Computed values

Crystal  Symmetry  System  Method  Remark  Result
boron nitride (BN)  F4̄3m  knocked-on nitrogen atom, bonded to 4 B, 184-atom cell at 0 K, kicked along [0.17 -1 0.01], 48° from pointing at a bonded neighbour, on a line that passes 0.6 Å from the N atom 3.6 Å ahead, one trajectory after a recoil of 29.7 eV  r²SCAN molecular dynamics  -  PKA displacement at t = 2.78 fs 0.55 Å; PKA displacement at t = 3.92 fs 0.75 Å; PKA displacement at t = 5.13 fs 0.94 Å; PKA displacement at t = 7.86 fs 1.31 Å; PKA displacement at t = 12.18 fs 1.77 Å; PKA displacement at t = 18.11 fs 2.14 Å
gallium antimonide (GaSb)  F4̄3m  knocked-on antimony atom, bonded to 4 Ga, 144-atom cell at 0 K, kicked about 3° off [111], 68° from pointing at a bonded neighbour, on a line that passes 2.3 Å from the Ga atom 4.5 Å ahead, one trajectory after a recoil of 11.9 eV  r²SCAN molecular dynamics  -  PKA displacement at t = 78.29 fs 2.78 Å; PKA displacement at t = 115.92 fs 3.41 Å; PKA displacement at t = 175.92 fs 4.09 Å; PKA displacement at t = 258.42 fs 4.65 Å; PKA displacement at t = 385.92 fs 5.54 Å; PKA displacement at t = 573.42 fs 5.55 Å
molybdenum disulphide (MoS₂)  -  knocked-on molybdenum atom, 2H polytype, bonded to 6 S, 150-atom cell at 0 K, at r2SCAN+rVV10's lattice, kicked along [-1 0.73 0.27 -0.02], 55° from pointing at a bonded neighbour, on a line that passes 0.8 Å from the Mo atom 3.1 Å ahead, one trajectory after a recoil of 42.8 eV  r²SCAN molecular dynamics  -  PKA displacement at t = 6.13 fs 0.56 Å; PKA displacement at t = 10 fs 0.89 Å; PKA displacement at t = 14.1 fs 1.23 Å; PKA displacement at t = 20.09 fs 1.67 Å; PKA displacement at t = 29.91 fs 2.19 Å; PKA displacement at t = 46.35 fs 2.67 Å
AlF3  -  recoiling Al atom, α-AlF3 structure, bonded to 6 F, 176-atom cell at 0 K, kicked along [1 -0.81 -0.19 0.09], 38° from pointing at a bonded neighbour, on a line that passes 1.0 Å from the F atom 3.4 Å ahead, one trajectory after a recoil of 42.8 eV  r²SCAN molecular dynamics  -  PKA displacement at t = 36.14 fs 3.35 Å; PKA displacement at t = 55.73 fs 3.34 Å; PKA displacement at t = 82.18 fs 3.65 Å; PKA displacement at t = 120.06 fs 3.64 Å; PKA displacement at t = 182.13 fs 3.17 Å; PKA displacement at t = 269.69 fs 1.58 Å
aluminum antimonide (AlSb)  F4̄3m  knocked-on aluminum atom, bonded to 4 Sb, 144-atom cell at 0 K, kicked along [-1 1 0.2], 43° from pointing at a bonded neighbour, on a line that passes 0.6 Å from the Al atom 4.3 Å ahead, one trajectory after a recoil of 9.95 eV  r²SCAN molecular dynamics  -  PKA displacement at t = 3.98 fs 0.33 Å; PKA displacement at t = 5.35 fs 0.45 Å; PKA displacement at t = 8.15 fs 0.67 Å; PKA displacement at t = 11.1 fs 0.89 Å; PKA displacement at t = 15.92 fs 1.22 Å; PKA displacement at t = 24.42 fs 1.73 Å
gallium nitride (GaN)  P6₃mc  knocked-on gallium atom, wurtzite structure, bonded to 4 N, 192-atom cell at 0 K, kicked about 3° off [11-20], 33° from pointing at a bonded neighbour, on a line that passes 0.2 Å from the Ga atom 3.2 Å ahead, one trajectory after a recoil of 74 eV  r²SCAN molecular dynamics  the pseudopotentials are a few % off in the closest collision  PKA displacement at t = 57.84 fs 2.61 Å; PKA displacement at t = 85.84 fs 2.63 Å; PKA displacement at t = 129.03 fs 2.31 Å; PKA displacement at t = 193.81 fs 1.73 Å; PKA displacement at t = 290.8 fs 1.22 Å; PKA displacement at t = 434.26 fs 0.41 Å
disilicon dinitride oxide (Si₂N₂O)  -  knocked-on silicon atom, sinoite structure, axes c < b < a, bonded to 3 N and 1 O, 200-atom cell at 0 K, kicked along [-1 -0.34 0.94], 36° from pointing at a bonded neighbour, on a line that passes 0.9 Å from the N atom 3.8 Å ahead, one trajectory after a recoil of 32.6 eV  r²SCAN molecular dynamics  -  PKA displacement at t = 3.76 fs 0.54 Å; PKA displacement at t = 5.31 fs 0.73 Å; PKA displacement at t = 7.89 fs 1.01 Å; PKA displacement at t = 10.9 fs 1.30 Å; PKA displacement at t = 16.58 fs 1.80 Å; PKA displacement at t = 24.26 fs 2.42 Å
aluminum arsenide (AlAs)  F4̄3m  knocked-on arsenic atom, bonded to 4 Al, 144-atom cell at 0 K, kicked about 3° off [100], 52° from pointing at a bonded neighbour, on a line that passes 1.9 Å from the Al atom 4.3 Å ahead, one trajectory after a recoil of 13.1 eV  r²SCAN molecular dynamics  -  PKA displacement at t = 62.31 fs 2.61 Å; PKA displacement at t = 89.66 fs 3.20 Å; PKA displacement at t = 133.49 fs 3.53 Å; PKA displacement at t = 201.67 fs 3.52 Å; PKA displacement at t = 303.93 fs 3.17 Å
InGaZnO4  -  recoiling O atom, layered, Ga/Zn-ordered structure, axes b < a < c, bonded to 3 In and 1 Zn, 182-atom cell at 0 K, kicked along [0.04 1 0.49], 31° from pointing at a bonded neighbour, on a line that passes 1.1 Å from the O atom 2.6 Å ahead, one trajectory after a recoil of 20.6 eV  r²SCAN molecular dynamics  may be off, as a trajectory didn't conserve energy well  PKA displacement at t = 2.85 fs 0.44 Å; PKA displacement at t = 4.29 fs 0.65 Å; PKA displacement at t = 5.77 fs 0.85 Å; PKA displacement at t = 8.19 fs 1.10 Å; PKA displacement at t = 12.29 fs 1.39 Å; PKA displacement at t = 19.16 fs 1.84 Å